Simulation summary

According to DFT-r2SCAN, Hg8S6TeSe [Pm] has a volume of 27.7 Å³ per atom.